{"compound": "Rb2Ga2SiGe", "space_group": "P-6m2", "system": "+1% (0001) biaxial strain", "method": "DFT-PBEsol", "energy relative to the unstrained cell [meV/atom]": 2.220, "mean in-plane stress, positive in tension [GPa]": 1.201}
{"compound": "LuMoO4Cl", "space_group": "P-1", "system": "+1% (001) biaxial strain", "method": "PET-OMat-S (machine-learned potential)", "energy relative to the unstrained cell [meV/atom]": 1.644, "mean in-plane stress, positive in tension [GPa]": 1.479}
{"compound": "calcium titanate-type magnesium aluminum oxide", "system": "+1% [001] uniaxial strain", "method": "TM", "energy relative to the unstrained cell [meV/atom]": 0.895, "uniaxial stress, positive in tension [GPa]": 3.598}
{"compound": "BaSr2ZnSi2O8", "space_group": "P-3m1", "system": "-0.75% (11-20) biaxial strain", "method": "rigid-ion Morse (force field)", "energy relative to the unstrained cell [meV/atom]": 0.946, "mean in-plane stress, positive in tension [GPa]": -1.534}
{"compound": "CsRbV2N4", "space_group": "F-43m", "system": "+1% [110] uniaxial strain", "method": "AM05", "energy relative to the unstrained cell [meV/atom]": 0.596, "uniaxial stress, positive in tension [GPa]": 1.131}
{"compound": "Ag2B2TeS2Se", "space_group": "C2", "system": "+1.2% (001) biaxial strain", "method": "DFT-PBEsol", "energy relative to the unstrained cell [meV/atom]": 1.701, "mean in-plane stress, positive in tension [GPa]": 1.250}
{"compound": "CuAu-ordered copper aluminium diselenide", "space_group": "P-4m2", "system": "-1.6% [110] uniaxial strain", "method": "vdW-DF-cx", "energy relative to the unstrained cell [meV/atom]": 0.699, "uniaxial stress, positive in tension [GPa]": -0.556}
{"compound": "CsI2", "space_group": "C2/m", "system": "+1% (100) biaxial strain", "method": "DFT (LDA)", "energy relative to the unstrained cell [meV/atom]": 0.627, "mean in-plane stress, positive in tension [GPa]": 0.213}